Relaxed structures from a DFT study of interstitial H at the Sb core of the 90° Shockley partial in GaSb (F-43m)

They can include metastable forms and reference structures, such as a clean host or a free molecule. Learned potentials proposed many of the starting structures, and made any amorphous part.

The defect in the dipole's cell (Ga288HSb288, charge -1), relaxed in r2SCAN:
577
Lattice="21.2393 -21.3152 0.0118 23.7565 21.3152 -0.032 0 0 17.3492" pbc="T T T"
Sb 22.104 -18.21 0.014
Ga 24.58 -17.309 0.014
Sb 24.474 -14.65 0.01
Ga 19.46 -13.767 0.01
Ga 26.941 -13.712 0.005
Sb 11.877 -11.126 0.007
Sb 19.434 -11.101 0.008
Sb 26.913 -11.07 0.003
Ga 21.943 -10.214 0.008
Sb 21.985 -7.553 0.014
Sb 29.43 -7.555 0.002
Ga 16.981 -6.66 0.002
Ga 24.492 -6.656 0.013
Ga 31.922 -6.693 0.019
Ga 9.315 -6.629 0.007
Sb 31.955 -4.056 0.013
Sb 9.225 -3.958 0.013
Sb 17.108 -3.995 0.001
Sb 24.618 -3.999 0.024
Ga 4.165 -3.102 0.012
Ga 19.661 -3.121 0.012
Ga 27.128 -3.093 0.018
Sb 20.014 -0.473 0.013
Sb 27.47 -0.45 0.02
Ga 22.535 0.439 0.01
Ga 1.26 0.451 0.044
Sb 30.425 3.047 -0.01
Sb 38.32 3.025 -0.011
Sb 22.85 3.09 0.004
Sb 15.512 3.229 0.001
Ga 33.035 3.864 0.003
Ga 17.991 4.044 0.003
Ga 25.375 3.993 0.001
Ga 40.811 3.987 -0.017
Sb 33.081 6.572 -0.02
Sb 18.068 6.677 -0.004
Sb 25.501 6.656 -0.004
Ga 28.021 7.544 -0.006
Ga 35.614 7.483 -0.024
Ga 20.553 7.552 -0.006
Sb 13.119 10.204 -0.017
Sb 20.584 10.198 -0.014
Sb 28.066 10.212 -0.013
Ga 15.624 11.021 -0.009
Ga 23.07 11.101 -0.015
Ga 30.584 11.098 -0.017
Sb 15.608 13.647 -0.001
Sb 23.038 13.757 -0.024
Sb 30.563 13.77 -0.022
Ga 25.529 14.654 -0.021
Sb 25.428 17.313 -0.027
Ga 34.461 -3.298 0.089
Sb 3.797 -0.443 0.102
Ga 8.604 0.435 0.076
Ga 14.941 0.668 0.344
Sb 34.921 -0.704 0.426
Ga 12.654 0.661 1.345
Sb 37.54 -0.669 1.947
Sb 13.232 -3.87 2.004
Sb 11.866 3.153 2.028
Ga 13.176 -6.564 2.093
Ga 38.006 -3.27 2.116
Ga 15.859 -3.056 2.147
Ga 7.026 4.063 2.123
Ga 14.282 4.142 2.135
Sb 36.868 6.531 2.144
Ga 31.823 7.514 2.149
Ga 9.412 7.602 2.104
Sb 31.861 10.206 2.147
Sb 19.308 13.712 2.136
Sb 26.799 13.776 2.15
Ga 21.778 14.626 2.144
Sb 21.672 17.278 2.131
Ga 24.138 18.188 2.137
Sb 18.354 -18.22 2.18
Ga 20.843 -17.309 2.183
Sb 20.73 -14.653 2.177
Sb 28.181 -14.611 2.155
Ga 15.631 -13.824 2.173
Ga 23.224 -13.76 2.176
Sb 15.641 -11.13 2.166
Sb 23.194 -11.101 2.174
Sb 30.624 -11.083 2.15
Ga 33.12 -10.257 2.168
Ga 10.623 -10.183 2.178
Ga 18.162 -10.225 2.179
Ga 25.685 -10.194 2.177
Sb 33.113 -7.63 2.179
Sb 10.639 -7.479 2.171
Sb 18.21 -7.549 2.189
Sb 25.726 -7.541 2.18
Ga 35.616 -6.863 2.197
Ga 20.738 -6.669 2.185
Ga 28.224 -6.648 2.173
Sb 35.596 -4.261 2.245
Sb 5.47 -3.969 2.187
Sb 20.87 -4.004 2.199
Sb 28.337 -3.994 2.183
Ga 23.4 -3.102 2.192
Ga 30.843 -3.114 2.202
Ga 7.979 -3.025 2.225
Sb 31.111 -0.462 2.191
Sb 16.404 -0.437 2.245
Sb 23.706 -0.449 2.204
Ga 18.897 0.432 2.209
Ga 42.526 0.445 2.157
Ga 26.25 0.454 2.183
Sb 34.245 3 2.217
Sb 4.59 3.105 2.17
Sb 19.146 3.088 2.172
Sb 26.612 3.104 2.169
Ga 36.894 3.809 2.152
Ga 21.642 3.986 2.175
Ga 29.177 3.975 2.155
Sb 21.766 6.645 2.164
Sb 29.279 6.65 2.158
Sb 14.347 6.755 2.166
Ga 16.85 7.544 2.167
Ga 24.266 7.549 2.164
Sb 16.862 10.174 2.164
Sb 24.312 10.212 2.156
Ga 19.342 11.069 2.152
Ga 26.817 11.11 2.155
Ga 29.307 14.678 2.153
Sb 23.796 20.848 2.157
Ga 5.102 0.462 2.25
Sb 7.688 -0.357 2.413
Ga 33.617 0.392 2.436
Sb 12.669 -0.383 3.873
Ga 12.08 -2.983 4.226
Ga 10.667 4.109 4.228
Sb 22.118 -18.207 4.345
Ga 24.593 -17.3 4.349
Sb 16.933 -14.698 4.338
Sb 24.476 -14.646 4.343
Ga 19.443 -13.789 4.344
Ga 26.955 -13.746 4.339
Sb 11.876 -11.131 4.343
Sb 19.431 -11.121 4.341
Sb 26.919 -11.093 4.34
Ga 14.383 -10.183 4.325
Ga 21.94 -10.225 4.343
Ga 29.404 -10.2 4.326
Sb 21.992 -7.563 4.346
Sb 29.426 -7.558 4.34
Sb 14.409 -7.484 4.301
Ga 24.497 -6.653 4.346
Ga 31.92 -6.705 4.348
Ga 9.396 -6.512 4.349
Sb 39.242 -4.104 4.299
Ga 4.132 -3.119 4.342
Sb 3.774 -0.457 4.348
Sb 41.269 -0.486 4.278
Ga 38.655 0.315 4.251
Ga 1.264 0.455 4.327
Sb 38.256 2.983 4.31
Sb 15.432 3.098 4.28
Sb 22.856 3.095 4.344
Sb 8.197 3.228 4.325
Ga 40.767 3.946 4.308
Ga 17.924 3.967 4.335
Ga 25.382 4.002 4.338
Sb 18.041 6.62 4.333
Sb 33.058 6.625 4.341
Sb 10.649 6.74 4.257
Sb 25.511 6.668 4.331
Ga 20.53 7.518 4.332
Ga 35.608 7.477 4.317
Ga 13.126 7.6 4.335
Ga 28.035 7.562 4.325
Sb 13.12 10.222 4.334
Sb 20.569 10.171 4.32
Sb 28.089 10.236 4.321
Ga 15.632 11.015 4.341
Ga 23.057 11.08 4.324
Ga 30.612 11.141 4.315
Sb 15.618 13.633 4.349
Sb 23.026 13.738 4.314
Sb 30.626 13.831 4.314
Ga 18.071 14.575 4.307
Ga 25.515 14.635 4.315
Sb 25.404 17.293 4.307
Ga 20.429 18.186 4.294
Ga 16.952 -6.625 4.355
Sb 31.985 -4.067 4.366
Sb 24.633 -3.996 4.352
Sb 17.044 -3.95 4.369
Sb 9.421 -3.797 4.354
Ga 34.46 -3.21 4.396
Ga 19.617 -3.101 4.36
Ga 27.146 -3.091 4.354
Sb 19.962 -0.451 4.44
Sb 27.445 -0.44 4.363
Ga 15.152 0.424 4.398
Ga 22.5 0.444 4.39
Ga 29.976 0.451 4.378
Sb 30.394 3.096 4.351
Ga 32.985 3.946 4.371
Sb 34.954 -0.63 4.467
Ga 8.797 0.663 4.683
Ga 11.076 0.65 5.695
Ga 42.536 0.428 6.429
Sb 11.819 3.143 6.376
Ga 9.421 7.586 6.444
Sb 18.343 -18.234 6.501
Ga 20.835 -17.321 6.51
Sb 20.726 -14.66 6.512
Sb 28.179 -14.604 6.522
Ga 15.624 -13.83 6.499
Ga 23.221 -13.766 6.513
Sb 15.639 -11.136 6.487
Sb 23.192 -11.104 6.513
Sb 30.63 -11.091 6.487
Ga 10.621 -10.187 6.511
Ga 18.161 -10.237 6.505
Ga 25.684 -10.195 6.505
Ga 33.117 -10.237 6.51
Sb 18.217 -7.565 6.504
Sb 33.119 -7.612 6.516
Sb 10.637 -7.486 6.515
Sb 25.725 -7.54 6.514
Ga 35.618 -6.824 6.522
Ga 20.742 -6.678 6.51
Ga 13.17 -6.569 6.489
Ga 28.224 -6.646 6.511
Sb 35.622 -4.217 6.533
Sb 5.442 -4.002 6.502
Sb 20.878 -4.016 6.511
Sb 28.337 -3.993 6.526
Sb 13.22 -3.873 6.479
Ga 38.045 -3.23 6.478
Ga 7.939 -3.052 6.502
Ga 23.407 -3.111 6.517
Ga 30.841 -3.109 6.532
Sb 37.582 -0.642 6.464
Sb 23.735 -0.459 6.53
Ga 26.244 0.466 6.522
Sb 34.234 2.972 6.527
Sb 4.587 3.118 6.508
Sb 19.12 3.078 6.513
Sb 26.6 3.114 6.515
Ga 36.87 3.794 6.484
Ga 14.304 4.007 6.467
Ga 21.631 3.974 6.509
Ga 29.15 4.004 6.516
Ga 7.035 4.074 6.52
Sb 36.865 6.521 6.481
Sb 21.759 6.637 6.504
Sb 14.327 6.658 6.487
Sb 29.268 6.671 6.505
Ga 16.824 7.506 6.5
Ga 24.263 7.537 6.502
Ga 31.806 7.546 6.506
Sb 16.856 10.143 6.505
Sb 24.308 10.199 6.494
Sb 31.853 10.227 6.494
Ga 19.337 11.049 6.489
Ga 26.813 11.092 6.492
Sb 19.311 13.693 6.474
Sb 26.786 13.757 6.483
Ga 21.778 14.627 6.48
Ga 29.292 14.65 6.479
Sb 21.679 17.283 6.465
Ga 24.147 18.197 6.476
Sb 23.843 20.861 6.473
Ga 15.811 -3.019 6.561
Sb 31.168 -0.467 6.555
Sb 7.347 -0.433 6.609
Ga 33.745 0.306 6.601
Ga 18.665 0.437 6.603
Ga 4.869 0.456 6.552
Sb 16.063 -0.356 6.747
Sb 11.071 -0.414 8.204
Ga 38.911 0.38 8.489
Sb 14.442 -7.536 8.635
Sb 39.243 -4.139 8.642
Ga 11.725 -3.012 8.551
Sb 41.405 -0.498 8.616
Sb 38.298 2.996 8.626
Ga 40.789 3.977 8.633
Ga 10.683 4.092 8.561
Sb 10.64 6.722 8.611
Ga 35.603 7.478 8.648
Ga 18.074 14.547 8.646
Sb 25.427 17.309 8.646
Ga 20.428 18.156 8.636
Sb 22.109 -18.212 8.682
Ga 24.584 -17.308 8.685
Sb 16.942 -14.673 8.669
Sb 24.477 -14.649 8.681
Ga 19.451 -13.773 8.678
Ga 26.943 -13.71 8.677
Sb 11.873 -11.13 8.68
Sb 19.43 -11.107 8.68
Sb 26.917 -11.067 8.677
Ga 14.392 -10.221 8.659
Ga 21.939 -10.217 8.68
Ga 29.409 -10.192 8.656
Sb 21.983 -7.555 8.686
Sb 29.436 -7.548 8.675
Ga 16.978 -6.663 8.675
Ga 24.491 -6.657 8.684
Ga 31.932 -6.69 8.684
Ga 9.313 -6.629 8.684
Sb 9.223 -3.959 8.689
Sb 17.106 -3.998 8.675
Sb 24.616 -3.998 8.693
Sb 32.005 -4.049 8.695
Ga 34.503 -3.238 8.708
Ga 4.165 -3.105 8.685
Ga 19.659 -3.123 8.687
Ga 27.127 -3.094 8.69
Sb 20.014 -0.474 8.691
Sb 27.41 -0.44 8.699
Ga 1.266 0.448 8.707
Ga 22.534 0.44 8.693
Ga 29.93 0.456 8.686
Sb 8.261 3.115 8.659
Sb 22.85 3.092 8.684
Sb 30.386 3.094 8.687
Sb 15.514 3.229 8.678
Ga 32.985 3.93 8.681
Ga 17.994 4.044 8.68
Ga 25.376 3.994 8.691
Sb 33.056 6.615 8.673
Sb 18.069 6.676 8.676
Sb 25.501 6.657 8.678
Ga 28.023 7.542 8.683
Ga 13.126 7.569 8.65
Ga 20.555 7.554 8.671
Sb 13.12 10.2 8.656
Sb 20.583 10.201 8.665
Sb 28.065 10.21 8.669
Ga 15.623 11.017 8.671
Ga 23.071 11.099 8.661
Ga 30.583 11.095 8.672
Sb 15.607 13.64 8.677
Sb 23.037 13.754 8.652
Sb 30.562 13.768 8.659
Ga 25.528 14.65 8.654
Sb 34.975 -0.642 8.787
Sb 3.8 -0.446 8.773
Ga 8.602 0.434 8.752
Ga 14.943 0.669 9.019
Ga 12.655 0.662 10.019
Sb 37.696 -0.61 10.587
Sb 13.232 -3.871 10.678
Sb 11.867 3.154 10.703
Sb 18.354 -18.214 10.831
Ga 20.844 -17.309 10.845
Sb 20.731 -14.652 10.844
Sb 28.183 -14.609 10.828
Ga 15.631 -13.827 10.841
Ga 23.225 -13.76 10.846
Sb 15.641 -11.132 10.837
Sb 23.194 -11.102 10.846
Sb 30.629 -11.078 10.822
Ga 25.685 -10.195 10.849
Ga 33.127 -10.247 10.838
Sb 33.123 -7.618 10.848
Sb 10.639 -7.481 10.846
Ga 28.221 -6.651 10.843
Ga 13.175 -6.565 10.766
Ga 38.052 -3.212 10.803
Ga 15.859 -3.057 10.822
Ga 33.602 0.358 10.812
Ga 42.54 0.454 10.797
Sb 34.25 2.977 10.843
Sb 4.59 3.106 10.844
Sb 19.146 3.087 10.85
Ga 36.901 3.796 10.801
Ga 7.026 4.065 10.796
Ga 14.282 4.144 10.81
Sb 36.869 6.522 10.809
Sb 21.766 6.645 10.841
Sb 14.347 6.757 10.842
Ga 16.85 7.547 10.845
Ga 24.265 7.55 10.845
Ga 9.414 7.606 10.777
Sb 16.861 10.178 10.845
Sb 24.312 10.212 10.834
Sb 31.862 10.201 10.841
Ga 19.342 11.07 10.837
Ga 26.816 11.111 10.835
Sb 19.308 13.713 10.83
Sb 26.798 13.777 10.827
Ga 21.779 14.626 10.82
Ga 29.306 14.68 10.831
Sb 21.676 17.278 10.81
Ga 24.141 18.188 10.812
Sb 23.806 20.849 10.821
Ga 10.623 -10.185 10.854
Ga 18.162 -10.226 10.851
Sb 18.21 -7.55 10.861
Sb 25.724 -7.543 10.851
Ga 35.622 -6.813 10.861
Ga 20.738 -6.67 10.858
Sb 35.62 -4.2 10.882
Sb 5.469 -3.967 10.863
Sb 20.87 -4.005 10.871
Sb 28.331 -3.998 10.852
Ga 23.4 -3.103 10.866
Ga 30.836 -3.118 10.857
Ga 7.977 -3.024 10.9
Sb 31.076 -0.463 10.863
Sb 16.405 -0.438 10.921
Sb 23.703 -0.449 10.89
Ga 18.898 0.43 10.888
Ga 5.098 0.462 10.926
Ga 26.246 0.454 10.895
Sb 26.611 3.103 10.863
Ga 21.642 3.986 10.855
Ga 29.177 3.973 10.882
Sb 29.279 6.648 10.855
Ga 31.825 7.506 10.864
Sb 7.685 -0.357 11.089
H 36.073 -0.708 12.393
Sb 12.667 -0.383 12.547
Ga 38.793 0.394 12.823
Ga 12.08 -2.983 12.9
Sb 41.344 -0.471 12.946
Ga 10.667 4.113 12.902
Sb 10.649 6.745 12.931
Sb 22.109 -18.205 13.017
Ga 24.587 -17.303 13.022
Sb 16.954 -14.672 13.007
Sb 24.47 -14.65 13.016
Ga 19.461 -13.774 13.013
Ga 26.95 -13.754 13.012
Sb 11.879 -11.133 13.015
Sb 19.439 -11.11 13.014
Sb 26.909 -11.104 13.014
Ga 14.386 -10.182 12.996
Ga 21.946 -10.22 13.016
Ga 29.393 -10.221 12.998
Sb 21.994 -7.559 13.019
Sb 29.401 -7.585 13.014
Sb 14.411 -7.484 12.974
Ga 24.498 -6.653 13.02
Ga 31.89 -6.749 13.015
Ga 16.955 -6.624 13.028
Ga 9.396 -6.512 13.024
Sb 39.232 -4.07 13.002
Sb 24.633 -3.997 13.024
Sb 17.047 -3.949 13.043
Sb 9.421 -3.797 13.029
Ga 34.367 -3.366 13.046
Ga 4.131 -3.114 13.018
Ga 19.62 -3.102 13.036
Ga 27.144 -3.093 13.031
Sb 3.767 -0.453 13.025
Sb 27.485 -0.451 13.045
Ga 1.254 0.458 13.004
Sb 30.43 3.037 13.047
Sb 38.305 3.037 12.963
Sb 15.43 3.098 12.955
Sb 22.855 3.093 13.024
Sb 8.196 3.232 13
Ga 17.921 3.966 13.01
Ga 25.381 4 13.027
Ga 40.807 3.979 12.967
Sb 18.04 6.619 13.008
Sb 33.087 6.558 13.035
Sb 25.51 6.667 13.012
Ga 20.529 7.517 13.008
Ga 35.62 7.473 12.987
Ga 13.127 7.608 13.009
Ga 28.033 7.565 13.012
Sb 13.121 10.233 13.009
Sb 20.57 10.17 13
Sb 28.089 10.238 13.001
Ga 15.627 11.04 13.014
Ga 23.056 11.083 13.001
Ga 30.613 11.143 12.999
Sb 15.611 13.666 13.021
Sb 23.026 13.742 12.991
Sb 30.626 13.833 12.993
Ga 18.068 14.601 12.996
Ga 25.514 14.64 12.991
Sb 25.404 17.299 12.984
Ga 20.433 18.188 12.973
Sb 31.886 -4.125 13.05
Sb 34.471 -0.732 13.082
Sb 19.962 -0.452 13.119
Ga 15.15 0.424 13.073
Ga 22.502 0.442 13.076
Ga 33.045 3.845 13.055
Ga 30.052 0.37 13.168
Ga 8.794 0.666 13.358
Ga 11.075 0.652 14.368
Sb 11.818 3.145 15.05
Ga 37.985 -3.142 15.145
Sb 37.759 -0.476 15.08
Ga 42.537 0.449 15.132
Ga 14.302 4.01 15.141
Ga 9.422 7.59 15.119
Sb 21.678 17.292 15.147
Sb 18.343 -18.216 15.181
Ga 20.837 -17.315 15.188
Sb 20.727 -14.655 15.188
Sb 28.179 -14.602 15.197
Ga 15.677 -13.777 15.175
Ga 23.222 -13.766 15.188
Sb 15.663 -11.098 15.163
Sb 23.189 -11.106 15.188
Sb 30.631 -11.087 15.163
Ga 10.624 -10.19 15.184
Ga 18.182 -10.215 15.181
Ga 25.68 -10.2 15.18
Ga 33.121 -10.225 15.187
Sb 33.116 -7.598 15.193
Sb 10.639 -7.488 15.188
Sb 18.228 -7.548 15.179
Sb 25.717 -7.548 15.19
Ga 35.617 -6.794 15.202
Ga 20.752 -6.669 15.186
Ga 28.213 -6.658 15.187
Ga 13.171 -6.57 15.163
Sb 35.589 -4.172 15.223
Sb 5.442 -3.996 15.177
Sb 20.886 -4.01 15.187
Sb 28.317 -4.012 15.203
Sb 13.22 -3.874 15.153
Ga 23.416 -3.108 15.194
Ga 30.783 -3.051 15.208
Ga 7.94 -3.049 15.177
Ga 15.812 -3.02 15.235
Sb 23.755 -0.459 15.207
Sb 31.446 -0.51 15.231
Ga 4.865 0.458 15.229
Ga 26.275 0.453 15.203
Sb 34.472 2.997 15.222
Sb 4.582 3.12 15.183
Sb 19.116 3.076 15.187
Sb 26.62 3.106 15.189
Ga 37.004 3.921 15.164
Ga 21.625 3.972 15.184
Ga 29.181 3.988 15.189
Ga 7.032 4.075 15.195
Sb 21.757 6.634 15.178
Sb 36.929 6.606 15.157
Sb 14.326 6.662 15.16
Sb 29.278 6.658 15.178
Ga 16.822 7.512 15.171
Ga 24.259 7.54 15.176
Ga 31.82 7.521 15.176
Sb 16.853 10.151 15.174
Sb 24.307 10.202 15.168
Sb 31.861 10.21 15.166
Ga 19.335 11.053 15.163
Ga 26.81 11.099 15.166
Sb 19.312 13.699 15.15
Sb 26.786 13.762 15.158
Ga 21.778 14.634 15.157
Ga 29.291 14.658 15.153
Ga 24.147 18.201 15.155
Sb 23.839 20.867 15.157
Sb 7.344 -0.431 15.284
Ga 18.661 0.435 15.278
Sb 16.06 -0.357 15.421
Ga 35.214 0.404 15.367
Sb 11.072 -0.413 16.877
Ga 11.726 -3.011 17.225
Ga 10.683 4.094 17.236
Ga 14.396 -10.216 17.337
Ga 29.406 -10.197 17.333
Sb 14.444 -7.532 17.311
Sb 39.224 -4.101 17.288
Sb 41.394 -0.478 17.32
Ga 30.032 0.382 17.265
Ga 38.888 0.388 17.282
Sb 8.261 3.116 17.333
Sb 10.64 6.724 17.287
Ga 13.126 7.573 17.325
Ga 18.069 14.575 17.308
Ga 20.42 18.174 17.313
Sb 16.953 -14.662 17.353
